Simulation summary

We ran r2SCAN+rVV10 on trigonal Ti5AlC3H (#156) and found that its net magnetic moment μ is 0.00 μB per atom.